Computed values

With GW (G0W0@r2SCAN), we obtain for Sc2P3N7 in P-421m a theoretical smallest valence-to-conduction band separation at the same k-point of 5.25 eV, a VBM quasiparticle weight Z of 0.79 and a quasiparticle weight at the conduction band minimum of 0.78.

With HSE06, we obtain for NaCaScCl6 in P-31c a theoretical smallest valence-to-conduction band separation at the same k-point of 5.59 eV and a theoretical energy gap including spin-orbit interaction of 5.47 eV.

Calculations on C22H30O6S2 in P-1 with HSE06 yield a theoretical smallest valence-to-conduction band separation at the same k-point of 2.78 eV and a theoretical energy gap including spin-orbit interaction of 2.71 eV.

Calculations on K3P6N11 in P4132 with HSE06 yield a theoretical smallest valence-to-conduction band separation at the same k-point of 5.40 eV and a theoretical energy gap including spin-orbit interaction of 5.40 eV.

With r2SCAN, we obtain for BiGaSe3O9 in P212121 a theoretical smallest valence-to-conduction band separation at the same k-point of 4.19 eV and a theoretical energy gap including spin-orbit interaction of 3.61 eV.

Calculations on Na7O2I3 in Cmmm with HSE06 yield a theoretical smallest valence-to-conduction band separation at the same k-point of 3.38 eV, a theoretical energy gap including spin-orbit interaction of 3.33 eV and a theoretical direct gap E_g,dir with spin-orbit coupling included of 3.33 eV.

With r2SCAN+rVV10, we obtain for CsSbCl4F2 in P42/m a theoretical smallest valence-to-conduction band separation at the same k-point of 2.80 eV and a theoretical energy gap including spin-orbit interaction of 2.80 eV.

Calculations on FeCoCaF6 in P42nm with HSE06 yield a theoretical smallest valence-to-conduction band separation at the same k-point of 4.08 eV.

With HSE06, we obtain for Y2FePuO8 in Cmmm a theoretical smallest valence-to-conduction band separation at the same k-point of 2.72 eV.

Calculations on IrPTe in P213 with HSE06 yield a theoretical smallest valence-to-conduction band separation at the same k-point of 2.24 eV, a theoretical energy gap including spin-orbit interaction of 1.46 eV and a theoretical direct gap E_g,dir with spin-orbit coupling included of 2.13 eV.

Calculations on C4H4F3LiO6S in P21/c with HSE06 yield a theoretical smallest valence-to-conduction band separation at the same k-point of 8.05 eV and a theoretical energy gap including spin-orbit interaction of 8.05 eV.

With HSE06, we obtain for Ca4P2Se in Fd-3m a theoretical smallest valence-to-conduction band separation at the same k-point of 2.00 eV and a theoretical energy gap including spin-orbit interaction of 2.00 eV.

Calculations on Li2S2 in P42/mnm with HSE06 yield a theoretical smallest valence-to-conduction band separation at the same k-point of 3.41 eV and a theoretical energy gap including spin-orbit interaction of 2.84 eV.

Calculations on MnNaFr2H6 in P-3m1 with HSE06 yield a theoretical smallest valence-to-conduction band separation at the same k-point of 2.49 eV and a theoretical energy gap including spin-orbit interaction of 2.46 eV.

With HSE06, we obtain for C5H9NS2 in P-1 a theoretical smallest valence-to-conduction band separation at the same k-point of 4.23 eV and a theoretical energy gap including spin-orbit interaction of 4.06 eV.

With HSE06, we obtain for C6H12O6 in P21 a theoretical smallest valence-to-conduction band separation at the same k-point of 7.47 eV and a theoretical energy gap including spin-orbit interaction of 7.33 eV.

Calculations on PuKH2Br8 in P-1 with HSE06 yield a theoretical smallest valence-to-conduction band separation at the same k-point of 1.57 eV.

With HSE06, we obtain for RbCaP3O9 in P-6c2 a theoretical smallest valence-to-conduction band separation at the same k-point of 7.10 eV and a theoretical energy gap including spin-orbit interaction of 6.96 eV.

With HSE06, we obtain for CuAuGa2Se4 in I-4 a theoretical smallest valence-to-conduction band separation at the same k-point of 0.86 eV, a theoretical energy gap including spin-orbit interaction of 0.79 eV and a theoretical direct gap E_g,dir with spin-orbit coupling included of 0.79 eV.

With HSE06, we obtain for MnBaCsO4 in Pnma a theoretical smallest valence-to-conduction band separation at the same k-point of 3.52 eV.

Calculations on CdKSbCl6 in P312 with HSE06 yield a theoretical smallest valence-to-conduction band separation at the same k-point of 4.27 eV, a theoretical energy gap including spin-orbit interaction of 3.97 eV and a theoretical direct gap E_g,dir with spin-orbit coupling included of 3.97 eV.

With r2SCAN, we obtain for ZnBaSbF7 in P21/c a theoretical smallest valence-to-conduction band separation at the same k-point of 5.00 eV and a theoretical energy gap including spin-orbit interaction of 4.91 eV.

With r2SCAN+rVV10, we obtain for PdTlH2Cl8 in P-1 a theoretical smallest valence-to-conduction band separation at the same k-point of 1.04 eV and a theoretical energy gap including spin-orbit interaction of 1.02 eV.

With HSE06, we obtain for Yb3SbIBr2 in P4/mmm a theoretical smallest valence-to-conduction band separation at the same k-point of 1.21 eV, a theoretical energy gap including spin-orbit interaction of 0.96 eV and a theoretical direct gap E_g,dir with spin-orbit coupling included of 0.96 eV.

With HSE06, we obtain for AlAgNa2P2 in Ibam a theoretical smallest valence-to-conduction band separation at the same k-point of 1.77 eV and a theoretical energy gap including spin-orbit interaction of 1.77 eV.

Calculations on ZrYbRbF7 in Cmcm with HSE06 yield a theoretical smallest valence-to-conduction band separation at the same k-point of 1.73 eV.

With HSE06, we obtain for C17H11Cl2N3O in P-1 a theoretical smallest valence-to-conduction band separation at the same k-point of 3.19 eV and a theoretical energy gap including spin-orbit interaction of 3.11 eV.

With HSE06, we obtain for SnScCuS3 in P21/m a theoretical smallest valence-to-conduction band separation at the same k-point of 1.83 eV, a theoretical energy gap including spin-orbit interaction of 1.78 eV and a theoretical direct gap E_g,dir with spin-orbit coupling included of 1.83 eV.

Calculations on cryolite-type ScNa3F6 with HSE06 yield a theoretical smallest valence-to-conduction band separation at the same k-point of 9.33 eV and a theoretical energy gap including spin-orbit interaction of 9.33 eV.

With HSE06, we obtain for C9H25NOPbSi2 in P-1 a theoretical smallest valence-to-conduction band separation at the same k-point of 4.41 eV, a theoretical energy gap including spin-orbit interaction of 4.21 eV and a theoretical direct gap E_g,dir with spin-orbit coupling included of 4.23 eV.

With HSE06, we obtain for OsTl2I2Br4 in C2/m a theoretical smallest valence-to-conduction band separation at the same k-point of 1.24 eV.

With HSE06, we obtain for MnRb2Cl4 in I4/mmm a theoretical smallest valence-to-conduction band separation at the same k-point of 5.62 eV.